Calculated properties

| crystal | symmetry | system | method | DOS near E_F (about ±0.4 eV) [states/eV per atom] | degree of spin polarisation around E_F [%] | net magnetic moment of the simulation cell (spin only) [μB] | largest atomic spin magnetic moment [μB] |
|---|---|---|---|---|---|---|---|
| tetragonal ScTaFeCo | P4mm, no. 99 | neutral Co on the Ta site, 32 atoms/cell | DFT (r2SCAN) | 0.587 | 15.40 | 12.96 | 2.141 |